Simulation summary

## SnSSe (S-Sn-Se from the bottom) on SnS$_2$ bilayer in AbC CbA stacking, sites lettered from the bottom, anions in capitals, strained to a common lattice
HSE06-D3(BJ) on r2SCAN+rVV10 geometries results
remark: not checked against measurements; sensitive to the layer spacing, which this method didn't relax
total energy relative to the AbC AcB stacking: 115.15 meV per unit cell